DFT-r2SCAN gives dissolved Mg in RuTi (Pm-3m) (rich limits set by the pure elements or spontaneous vacancies, ignoring other compounds) (remark: this method missed its lab check; this route is in doubt) an equilibrium activation energy of diffusion by Ru vacancies, from its most stable site (Ru-rich) of 10.12 eV and an equilibrium activation energy of diffusion by Ru vacancies, from its most stable site (Ti-rich) of 5.43 eV. optB86b-vdW on r2SCAN geometries gives solute V atoms in ruthenium monoaluminide (RuAl) (Pm-3m) (chemical potentials bounded by the elemental phases or spontaneous vacancy formation, competing compounds not considered) (remark: the same calculation in r2SCAN missed its lab check; this route is in doubt) an equilibrium activation energy of diffusion by Ru vacancies, from its most stable site (Ru-rich) of 5.26 eV, an equilibrium activation energy of diffusion by Al vacancies, from its most stable site (Ru-rich) of 5.90 eV, an equilibrium activation energy of diffusion by Ru vacancies, from its most stable site (Al-rich) of 2.00 eV and an equilibrium activation energy of diffusion by Al vacancies, from its most stable site (Al-rich) of 7.67 eV. optB86b-vdW on r2SCAN geometries gives dissolved Be in Ru2Al3 (I4/mmm) (rich limits set by the pure elements or spontaneous vacancies, ignoring other compounds) (remark: the same calculation in r2SCAN missed its lab check) an equilibrium activation energy of diffusion by Ru vacancies, from its most stable site (Ru-rich) of 7.10 eV, an equilibrium activation energy of diffusion by Al vacancies, from its most stable site (Ru-rich) of 2.76 eV, an equilibrium activation energy of diffusion by Ru vacancies, from its most stable site (Al-rich) of 3.26 eV and an equilibrium activation energy of diffusion by Al vacancies, from its most stable site (Al-rich) of 4.49 eV.